Simulation summary

Within PET-OMAD-S (machine-learned potential), Ag3Tl2BiO6 (C2/m) (-0.8% biaxial strain in the (100) plane) is found to have a cell volume per atom of 16.7 Å³ per atom.
In3Te4 (#166) (+0.5% (0001) biaxial strain) was studied in LDA, where its cell volume per atom equals 29.6 Å³ per atom.